Calculated properties

Compound, Space group, Theory, Remark, ω_max(Γ) [cm-1]
scandium sesquiselenide (Sc2Se3), Pnma, SevenNet-l3i5 (machine-learned potential), without LO-TO splitting, 265
TiSiC2, R3m, DFT (PBEsol), without LO-TO splitting, 753